Simulation summary

Compound  Symmetry  Functional  DOS within ~0.2 eV of E_F [states/eV per atom]
Ti2NbMoSi4  Pmmm  DFT (PBEsol)  0.545